DFT results

Q: What does r2SCAN meta-GGA give for Cs2K2OAt2 (space group I4/mmm)?
A: The calculated density is 4.364 g cm⁻³, the mean NN distance is 3.061 angstrom, the lattice parameter a is 5.581 angstrom, the c lattice constant is 19.06 angstrom and the avg. NN distance at the K site (2 neighbors) is 2.791 angstrom.